[r2SCAN+rVV10] amorphous GeO2 network, reaction Ge-O + HBr → Ge-Br + H-O of one molecule with one Ge-O bond, single reaction site picked for a low TS: breaking bond 1.74 Å, first shell of attacked Ge 4 O, first shell of leaving O 2 Ge, angle at leaving atom 131° (remark: a learned potential made the glass): zero-point vibrational energy correction for the pre-reactive complex with respect to the separated molecule and glass = 0.05 eV
[r2SCAN+rVV10] amorphous LaAlO3 network, reaction La-O + CH3OH → La-OCH3 + H-O of one molecule with one La-O bond, attack at La in 6-fold O coordination, breaking a typical 2.68 Å bond to O, which has 1 Al and 3 La nearest neighbors and bond angles of 92°, 100° and 141° with that bond (remark: a learned potential made the glass; other bonds change too): zero-point vibrational energy correction for the pre-reactive complex with respect to the separated molecule and glass = 0.16 eV